| Compound | Space group | Theory | Remark | Mixing enthalpy with respect to P4/mmm YCd<sub>4</sub>SbO<sub>4</sub> and P4/mmm YCd<sub>4</sub>SbS<sub>4</sub> [meV/atom] |
|---|---|---|---|---|
| YCd<sub>4</sub>SbS<sub>3</sub>O | #47 | GGA-PBE | doubtful: the cell and its end members may not have kept one structure | 47.41 |